Simulation summary

[ωB97X-D3(BJ)] gas-phase protolysis WHCp2(OH) + H2O → WCp2(OH)2 + H2: R_W–H (reacting bond in reactant 1) = 1.70 Å, W-H Mayer BO (reacting bond, reactant 1) = 0.90, Hirshfeld atomic charge on tungsten in reactant 1 = 0.32 e, r(H-O) for the reacting bond of reactant 2 = 0.96 Å, MBO(H–O) for the reacting bond in the second reactant = 1.00